Computed values

Zn ZIF with CN at position 2 and H at 4 and 5; PBE-D4; stiffness under even strain: 6.49 GPa; static permittivity: 2.62; largest sphere that fits: 9.75 Å
Zn-based ZIF with H at ring position 2 and Cl at ring positions 4 and 5; PBE-D4; stiffness under even strain: 7.46 GPa; static permittivity: 2.37; largest sphere that fits: 8.24 Å
Be-based ZIF with F at ring position 2 and H at ring positions 4 and 5; PBE-D4; stiffness under even strain: 8.36 GPa; static permittivity: 2.06; density: 0.966 g/cm³
CHA zeolite SiO₂ containing 3 –CF₂– linkages; PBE-D3; stiffness under even strain: 34.5 GPa; static permittivity: 3.19; density: 1.76 g/cm³